Calculated properties

Within Boltzmann equation in the hybrid HSE06, HgCd4Te5 [I-4] (temperature: 300) is found to have a mean phonon thermal conductivity at 300 K from Boltzmann transport with the HSE06 hybrid functional of 2.44 W/(m K), a HSE06-BTE phonon thermal conductivity at 300 K, minimised over all directions of 2.39 W/(m K), a lattice thermal conductivity anisotropy ratio κ_max/κ_min at 300 K (BTE, HSE06) of 1.04, a phonon ⟨Γ/ω⟩ at 300 K (HSE06, BTE) of 3.29 % and a fractional contribution of the wave-like channel to κph at T = 300 K (BTE, HSE06 force constants) of 4.06 %.
ScC [I4/mmm] was studied in r2SCAN, where its atomic volume equals 14 Å3/atom.